Calculated properties

- RbAgScBr₅ (rubidium silver scandium bromide) (C2/c): r²SCAN+rVV10 shortest Sc–Br bond length 2.62 Å, shortest Ag–Br bond length 2.67 Å, shortest Rb–Br bond length 3.34 Å